Computed values

AuIn2Sn2Sb (11-20) (space group R-3m, rhombohedral), film thickness 8.1 Å by r²SCAN+SOC → workfunction 4.39 eV